Crystal  Space group  Method  Formation energy [eV/atom]
SrCaPt2SiGe5  Amm2  GGA-PBEsol  -0.65
RuWPt4Al8  C2/m  OFR2  -0.77